Computed values

TaMoC2 (P4/mmm) by LAK (remark: doubtful) => mixing energy relative to TaC and MoC in the Fm-3m structure -4.107 meV/atom